DFT results

We ran r2SCAN on the (20-1) facet of monoclinic Ca2O5S in #12 (2 O termination above S) and found that its surface energy σ is 0.43 J/m2. When the (110) facet of tetragonal Ge8Pd21 in #88 (Pd termination above Ge) is calculated with r2SCAN, the surface energy σ is 1.53 J/m2. We ran r2SCAN on the (001) surface of Gd2Re3B6 in C2/c (ending in half a plane of Re over Gd) and found that its surface energy σ is 2.65 J/m2. We ran r2SCAN+rVV10 on the (001) surface of SrYAgSe3 in Cmcm (ending in half a plane of SrAgSe over Se) and found that its surface energy σ is 0.71 J/m2. When the (10-10) facet of hexagonal BaH3NaPd in #194 (a half-occupied layer of Na termination above 2 H) is calculated with r2SCAN, the surface energy σ is 0.46 J/m2. We ran r2SCAN on the (101) facet of tetragonal Ta2W in #139 (Ta termination above W) and found that its surface energy σ is 3.31 J/m2. We ran r2SCAN on the (101) facet of orthorhombic CaSiSr in #62 (SrSi termination above Sr) and found that its surface energy σ is 0.77 J/m2. We ran r2SCAN+rVV10 on the (10-12) facet of α-mercury sulfide (S termination above Hg) and found that its surface energy σ is 0.40 J/m2. We ran r2SCAN on the (100) facet of orthorhombic GaMg2N4V in #31 (a half-occupied layer of Mg2N2 termination above GaVN2, Mg2N2 and GaVN2) and found that its surface energy σ is 2.17 J/m2. We ran r2SCAN on the (10-10) surface of YZnSn in P63/mmc (ending in 0.5 Y (out of 2 Y) over Zn (out of ZnSn), Sn (out of ZnSn), 1.5 Y (out of 2 Y) and ZnSn) and found that its surface energy σ is 1.40 J/m2. When the (001) facet of monoclinic Al4MgO7 in #15 (O termination above 2 O) is calculated with r2SCAN, the surface energy σ is 1.37 J/m2. We ran r2SCAN on the (11-20) facet of trigonal Ba2O2SeTeZn2 in #156 (Ba2O2SeTeZn2 termination above Ba2O2SeTeZn2) and found that its surface energy σ is 0.43 J/m2. We ran r2SCAN on the (11-20) facet of hexagonal Se4Ti3 in #176 (a half-occupied layer of Se termination above Ti) and found that its surface energy σ is 0.56 J/m2. We ran r2SCAN on the (001) facet of triclinic Ni7PdSi8 in #2 (Ni3PdSi4 termination above Ni4Si4) and found that its surface energy σ is 1.82 J/m2. When the (001) facet of orthorhombic IrSi2Y in #71 (YSi2 termination above 2 Ir) is calculated with r2SCAN, the surface energy σ is 1.59 J/m2. When the (100) facet of orthorhombic GeS4Sc6 in #63 (GeS4Sc6 termination above GeS4Sc6) is calculated with r2SCAN, the surface energy σ is 1.36 J/m2. When the (103) facet of tetragonal Au2EuSi2 in #139 (Au termination above Si) is calculated with r2SCAN, the surface energy σ is 0.86 J/m2. When the (0001) facet of hexagonal AgBaBi in #194 (a half-occupied layer of Ba termination above AgBi) is calculated with r2SCAN+rVV10, the surface energy σ is 0.83 J/m2. We ran r2SCAN on the (132) facet of monoclinic Cu6Sn5 in #15 (Cu6Sn5 termination above Cu6Sn5) and found that its surface energy σ is 0.84 J/m2. We ran r2SCAN on the (11-20) surface of La3AgSiS7 in P63 (ending in half a plane of Ag2Si2S2 over S) and found that its surface energy σ is 0.83 J/m2. When the (11-1) facet of monoclinic S4Ta in #15 (3 S termination above S) is calculated with r2SCAN+rVV10, the surface energy σ is 0.16 J/m2. We ran r2SCAN on the (001) facet of orthorhombic Ga2Ta in #63 (a half-occupied layer of Ga2Ta termination above Ga2Ta) and found that its surface energy σ is 1.94 J/m2. We ran r2SCAN on the (10-10) surface of KNbS2 in P63/mmc (ending in half a plane of KNb over S) and found that its surface energy σ is 1.10 J/m2. When the (111) facet of cubic barium magnesium rhenium oxide (Ba2MgReO6) in #225 (a half-occupied layer of Mg termination above BaO3) is calculated with r2SCAN, the surface energy σ is 1.15 J/m2.